Simulation summary

Task: estimate the optB86b-vdW result for Li2B4O7 in I41cd.
Answer: polycrystalline shear modulus G 44.5 GPa, tensile modulus (isotropic) 98.3 GPa, isotropic Poisson ratio ν 0.105, stiffness matrix element C11 131 GPa, stiffness matrix element C12 -4.6 GPa and stiffness matrix element C13 24.9 GPa
In experiments on it, the C11 is 130.9 GPa (tetragonal), the C12 is 3.57 GPa (tetragonal (4mm), single crystal) and the C13 is 30 GPa (single crystal).